Formula & Symmetry & System & Method & Remark & Result \\
\hline
Bi$_2$In$_2$RbCs$_5$As$_2$ & C2/m, No. 12 & - & r²SCAN+rVV10 & - & density 4.59 g/cc; energy relative to competing phases 90 meV atom⁻¹; cohesive energy E$_{c}$ 2.28 eV per atom \\
orthorhombic Al$_{4}$O$_{12}$Si$_{3}$ & Pnma, No. 62 & - & HSE06 & - & cell volume per atom 10.7 Å³ per atom \\
rhombohedral Ge$_{8}$S$_{3}$Tl$_{4}$ & R$\bar{3}$m, No. 166 & - & r²SCAN+rVV10 & - & shear modulus 24 GPa; modulus of elasticity in tension 60 GPa \\
monoclinic Bi$_{2}$O$_{9}$Se$_{2}$ & C2/m, No. 12 & - & r²SCAN & - & net magnetization 0.00 μB per atom \\
rhombohedral I$_{3}$Li$_{6}$NbS$_{4}$ & R3, No. 146 & temperature: 300 & Boltzmann equation in PET-MAD, on a structure that the potential relaxed and DFT didn't & - & proportion of lattice thermal conductivity due to interband phonon tunnelling at 300 K (Boltzmann transport, machine-learned interatomic potential) 7.76 %; 4ph share of the total scattering rate of heat-carrying phonons at 300 K (phonon BTE with an ML potential) 17.0 %; mean free path above which phonons carry half of the heat at 300 K (Boltzmann transport, machine-learned potential) 34.7 nm; phonon thermal conductivity along a at 300 K from the BTE with MLIP force constants 1.71 W/(m·K); b-axis lattice thermal conductivity at 300 K (machine-learned interatomic potential, phonon BTE) 1.71 W/(m·K); c-axis lattice thermal conductivity at 300 K from the Boltzmann transport equation with a machine-learned potential 1.63 W/(m·K) \\
rhombohedral O$_{6}$TeTl$_{3}$ (10$\bar{1}$1) surface & R3, No. 146 & - & r²SCAN & perhaps lowered by a distortion & surface energy 0.39 J/m^2 \\
tetragonal ordered Mg$_{0.5}$Zn$_{0.5}$S & P$\bar{4}$m2, No. 115 & - & r²SCAN+rVV10 & - & net magnetization 0.00 μB per atom \\
cubic Mg$_{2}$OSc$_{2}$ (331) surface & Fd$\bar{3}$m, No. 227 & - & r²SCAN+rVV10 & - & surface energy 1.22 J/m^2 \\
K6AlO3 & C2/m & - & r²SCAN & - & net magnetization 0.00 μB per atom \\
SiAs5 & P2/m & gap: HSE06, wavelength: 589, thickness: 500 & r²SCAN & - & theoretical Kane energy at the minimum direct band gap 0.58 eV \\
GaAlSi4As2 & P63mc & - & HSE06 & - & min[E$_{CB2}$(k) − E$_{CB1}$(k)] for k near the CBM (HSE06, up to 5 eV) 0.00 eV; limited electron density-of-states effective mass (HSE06) 1.80 m_0 \\
V2Mo3O14 & Pmn21 & - & r²SCAN+U & - & total (electronic + ionic) dielectric constant 46.6 \\
cubic ZnO (zinc monoxide) & F$\bar{4}$3m, No. 216 & - & a fit to the RPA's screening (on r²SCAN's bands) & - & screening wavenumber 1.39 Å⁻¹ \\
rhombohedral Ba$_{3}$Bi$_{3}$O$_{12}$Ta (02$\bar{2}$1) surface & R$\bar{3}$m, No. 166 & - & r²SCAN & - & surface energy 0.69 J/m^2 \\
orthorhombic CoNi$_{2}$ & Pnma, No. 62 & - & r²SCAN & - & maximum local magnetic moment 2.01 Bohr magnetons; magnetization 1.22 T; modulus of the electron spin polarization P(E$_{F}$) 59 %; lowest energy among non-FM spin configurations, referenced to FM 96 meV per magnetic atom \\
cubic KLuMg$_{6}$S$_{8}$ & Fm$\bar{3}$m, No. 225 & - & r²SCAN & - & density 3.28 g/cc; energy relative to competing phases 120 meV atom⁻¹; cohesive energy E$_{c}$ 4.11 eV per atom \\